First-principles data

According to r²SCAN, the Ga2Al2AsSb3(010) surface (Cm) (thickness t = 10.7 Å) has an IP of 5.0 eV.

According to PBEsol, a neutral missing Se atom in ScSeS (P-1) (36 atoms per supercell) has a calculated width of the largest electronic gap close to E_F of 0.600 eV and a calculated E_LUMO − E_HOMO of 0.600 eV.

At the HSEsol level, La substituting for Hf (15-fold site) in Hf5Si3 (P-31m) (1 in 30) shows a density of states within about 0.4 eV of the Fermi energy of 0.368 states/eV per atom.

According to WC, the Mg4La2AuAg(110) surface (Amm2) (thickness t = 6.0 Å) (remark: doubtful: it includes the strain energy of another functional's geometry) has an E_surf of 1.3 J m-2.

According to r²SCAN, the Mg2Sn5(100) surface (P4/mbm) (thickness t = 10.4 Å) (remark: doubtful: it includes the strain energy of another functional's geometry) has an E_surf of 0.4 J m-2.

At the PBEsol level, substitutional Y on the Ta site in Ta4N5 (I4/m) (substitution level 1/16) shows a density of states within about 0.4 eV of the Fermi energy of 0.208 states/eV per atom.

At the LDA level, the LaScPd2(110) surface (P4/mmm) (thickness t = 7.2 Å) shows a calculated E_g of 0.0 eV.

According to M06-HF, a neutral Se-on-Te antisite (site 1 of 3) in Cd3SeTe2 (P2) (24-atom cell) has a calculated width of the largest electronic gap close to E_F of 6.080 eV and a calculated E_LUMO − E_HOMO of 6.080 eV.

At the r²SCAN level, a neutral At-on-K antisite (site 2 of 2) in K4NaAt5 (R-3m) (30-atom cell) shows a total spin moment per cell of 2 Bohr magnetons and a highest spin moment of any atom of 0.939 Bohr magnetons.

At the r²SCAN level, Fe3Co4 (Fmmm) shows a volume per atom of 11 Å^3/atom.

At the revTPSS level, the (100) surface of Rb2SiH5F (I4mm) (11.4 Å film) (remark: doubtful: it includes the strain energy of another functional's geometry) shows an E_surf of 0.2 J m-2.

At the EAM (force field) level, the (110) surface of FePd2Au (P4/mmm) (3.9 Å film) shows an E_surf of 1.5 J m-2.